DFT results

When cubic Na3SbSe4 in I-43m is calculated with DD-RSH-CAM with spin-orbit coupling, the calculated band gap is 2.51 eV.
When Ta2Ni3Pt3 in P21/m, #11 is calculated with DFT-r2SCAN, the spin polarisation of the current, negative for the minority spin is 0.0 %, the lowest plasma frequency of any direction is 1.98 eV, the highest plasma frequency of any direction is 3.02 eV, the resistivity times mean free path is 23.8 10⁻¹⁶ Ω m², the resistivity times mean free path, along the best axis is 17.6 10⁻¹⁶ Ω m² and the resistivity times mean free path, along the worst axis is 37.6 10⁻¹⁶ Ω m².